{"compound": "rhombohedral SrMgSe₂", "space_group": "R3̄m", "system": "+1.5% (0001) biaxial strain", "method": "r²SCAN", "E_strained − E_unstrained [meV/atom]": 3.464, "mean in-plane stress σ∥ (positive = tensile) [GPa]": 1.486}
{"compound": "monoclinic In₄SnO₈", "space_group": "C2/m", "system": "uniaxial [001] strain of -1.6%", "method": "r²SCAN", "E_strained − E_unstrained [meV/atom]": 1.196, "stress along the uniaxial loading direction (positive for tension) [GPa]": -1.678}